Simulation summary

Calculations on CsNa$_{2}$TaSe$_{3}$O (space group Cm) with evGW0@r²SCAN yield a computed direct band gap of 4.764 eV.
With optB88-vdW, we obtain for a two-dimensional structure of thallous oxide (Tl$_{2}$O) an electron affinity χ of 3.66 eV.
Calculations on C$_{5}$H$_{7}$N$_{11}$O$_{6}$ (space group P-1) (pressure: 0.5 GPa) with vdW-DF-cx (remark: doubtful) yield a m$_{e}$* of 4.46 m₀.
Calculations on YIn$_{5}$AlN$_{7}$ (space group R3m) (biaxially strained by +2% in the (0001) plane) with r²SCAN yield a lattice parameter a of 3.339 angstrom, a c-axis lattice parameter of 55.24 angstrom, a density ρ of 7.361 g/cm³, a mean NN distance of 2.319 angstrom, a shortest N–X distance (X in the first shell) of 2.210 angstrom and a longest N–neighbour distance in the first coordination sphere of 2.375 angstrom.